Computed values

Formula	Case	Theory	Remark	Result
polar orthorhombic (Pca21) HfO$_{2}$	biaxially strained (-2%) (101) film, monodomain state, direction 1 the long axis and direction 3 the polar axis, with P measured from fluorite	r²SCAN+rVV10	not checked against measurements	piezoelectric coefficient e$_{33}$ -1.66 C m⁻²; piezoelectric coefficient e$_{31}$ -1.42 C m⁻²; piezoelectric coefficient e$_{32}$ -1.75 C m⁻²; piezoelectric coefficient e$_{15}$ -0.22 C m⁻²; piezoelectric coefficient e$_{24}$ 0.63 C m⁻²
wurtzite Al0.75Sc0.25N with Zn on 4.17% of the cation sites and Zr on 4.17% of the cation sites	stress-free, one quasi-random Al32Sc12Zr2Zn2N48 cell, single domain	r2SCAN meta-GGA	not checked against measurements	piezoelectric coefficient e$_{33}$ 2.27 C m⁻²; piezoelectric coefficient e$_{31}$ -0.68 C m⁻²; piezoelectric coefficient e$_{15}$ -0.28 C m⁻²; effective e$_{31}$ of a clamped film -1.93 C m⁻²
Mg-Sn co-doped wurtzite GaN with 8.33% Mg and 8.33% Sn on the cation sites	unstressed single-domain crystal, disorder represented by a single Ga$_{40}$Mg$_{4}$Sn$_{4}$N$_{48}$ quasirandom cell	r²SCAN+rVV10	not checked against measurements	piezoelectric coefficient e$_{33}$ 0.98 C m⁻²; piezoelectric coefficient e$_{31}$ -0.49 C m⁻²; piezoelectric coefficient e$_{15}$ -0.34 C m⁻²; effective e$_{31}$ of a clamped film -0.76 C m⁻²
manganese-doped HfO$_{2}$ in the polar Pca2_1 phase, Mn on 9.38% of cation sites with compensating V_O on 4.69% of O sites	zero external stress, one Hf$_{29}$Mn$_{3}$O$_{61}$ SQS supercell, one domain, index 1 for the long axis and 3 for the polar axis, pointing along P relative to fluorite	r2SCAN meta-GGA	not checked against measurements; the polar phase is strongly distorted	piezoelectric coefficient e$_{33}$ 0.69 C m⁻²; piezoelectric coefficient e$_{31}$ 0.53 C m⁻²; piezoelectric coefficient e$_{32}$ -0.53 C m⁻²; piezoelectric coefficient e$_{15}$ -0.02 C m⁻²; piezoelectric coefficient e$_{24}$ 0.87 C m⁻²